Computed values

## HgZnSn₂Sb₄ (space group Ama2)
r2SCAN results
density: 6.161 g/cm³
mean NN distance: 2.706 Å
unit-cell parameter a: 9.080 Å
b-axis lattice constant: 9.086 Å
lattice parameter c: 12.94 Å

## magnesium hexaboride (space group Pm-3m)
PBEsol results
density: 2.153 g/cm³
mean NN distance: 1.840 Å
unit-cell parameter a: 4.097 Å
mean distance d_avg of the 24 nearest atoms from the Mg site: 3.012 Å

## ZrNb2Si2C5 (space group P3m1), P3m1 order with 10% unlike pairs
r2SCAN results
density: 4.991 g/cm³
mean NN distance: 1.992 Å
unit-cell parameter a: 3.294 Å
lattice parameter c: 27.84 Å

## FeNi₄ (space group I4/m)
PBEsol results
density: 9.154 g/cm³
mean NN distance: 2.456 Å
unit-cell parameter a: 5.502 Å
lattice parameter c: 3.483 Å
mean distance d_avg of the 12 nearest atoms from the Fe site: 2.462 Å
observed: Fe0.2Ni0.8 (alloy, fcc, Fm-3m): density 8.65 g/cm³ (298 K)

## Sc₄GeSe₃ (space group Pmmm)
r2SCAN results
density: 4.915 g/cm³
mean NN distance: 2.710 Å

## CaCu₃Si₂ (space group P6₃/mmc)
r2SCAN results
density: 5.044 g/cm³
mean NN distance: 2.492 Å
unit-cell parameter a: 4.008 Å
lattice parameter c: 13.58 Å
minimum Cu–neighbor distance d_min: 2.338 Å

## TaRu₂Co (space group Pmm2)
r2SCAN results
density: 13.47 g/cm³
mean NN distance: 2.637 Å
unit-cell parameter a: 3.789 Å
b-axis lattice constant: 3.815 Å
lattice parameter c: 7.540 Å
mean distance d_avg of the 12 nearest atoms from the Ta site: 2.681 Å

## Cs2KSnOF5 (space group I4mm)
HSE06 results
density: 4.396 g/cm³
mean NN distance: 2.300 Å
unit-cell parameter a: 6.575 Å
lattice parameter c: 9.343 Å
mean distance d_avg of the 6 nearest atoms from the Sn site: 2.021 Å

## BaAu₄Sn (space group F-43m)
r2SCAN results
density: 12.80 g/cm³
mean NN distance: 3.039 Å
unit-cell parameter a: 8.153 Å
mean distance d_avg of the 16 nearest atoms from the Ba site: 3.419 Å

## In₂AlAs₃ (space group Cmcm)
PBEsol results
density: 6.278 g/cm³
mean NN distance: 2.677 Å
unit-cell parameter a: 5.515 Å
b-axis lattice constant: 16.68 Å
lattice parameter c: 5.537 Å
As-site bond distance averaged over the first neighbor shell: 2.870 Å

## K₂RuO₂F₄ (space group C2/m)
HSE06 results
density: 3.461 g/cm³
mean NN distance: 2.076 Å
conventional unit cell angle β: 92.38 °

## Lu₃Sc₃P₂As₃Sb (space group Cm)
PBEsol results
density: 7.000 g/cm³
mean NN distance: 2.694 Å
unit-cell parameter a: 17.00 Å
b-axis lattice constant: 3.897 Å
lattice parameter c: 7.852 Å
conventional unit cell angle β: 103.0 °

## ZrAgSi (space group I4/mmm)
r2SCAN results
density: 7.080 g/cm³
mean NN distance: 2.715 Å
unit-cell parameter a: 3.869 Å
lattice parameter c: 14.24 Å
mean distance d_avg of the 9 nearest atoms from the Si site: 2.756 Å

## Sc₂NAs (space group R-3m)
r2SCAN results
density: 4.794 g/cm³
mean NN distance: 2.422 Å
unit-cell parameter a: 3.448 Å
lattice parameter c: 18.05 Å
mean distance d_avg of the 6 nearest atoms from the N site: 2.339 Å

## CrMn₃ (space group Pm-3m)
PBEsol results
density: 8.498 g/cm³
mean NN distance: 2.465 Å
unit-cell parameter a: 3.486 Å
mean distance d_avg of the 12 nearest atoms from the Mn site: 2.465 Å

## PbCrS2 (space group P4/nmm)
PBEsol results
density: 6.328 g/cm³
mean NN distance: 2.451 Å
unit-cell parameter a: 4.429 Å
lattice parameter c: 8.652 Å
mean distance d_avg of the 14 nearest atoms from the Pb site: 3.440 Å